Computed values

1. Ag$_4$Au$_5$Sn (P4/mmm): r2SCAN meta-GGA interband ε2 (3 eV) 6.7, interband ε2 (5 eV) 4.2
2. YCuO3 (P63cm): r2SCAN meta-GGA interband ε2 (0.5 eV) 7.9, interband ε2 (0.75 eV) 5.1, interband ε2 (1 eV) 7.7, interband ε2 (1.25 eV) 6.6, interband ε2 (1.5 eV) 6.8, interband ε2 (2 eV) 7.5